Simulation summary

Calculations on ordered Al<sub>0.4</sub>In<sub>0.2</sub>Ga<sub>0.4</sub>P<sub>0.6</sub>As<sub>0.4</sub> (Cm) with PBE+D3(BJ) (remark: doubtful: it includes the strain energy of another functional's geometry) yield a formation energy referenced to the Cm phases of In<sub>3</sub>Ga<sub>2</sub>P<sub>3</sub>As<sub>2</sub> and Al<sub>3</sub>Ga<sub>2</sub>P<sub>3</sub>As<sub>2</sub> of 4.954 meV per atom.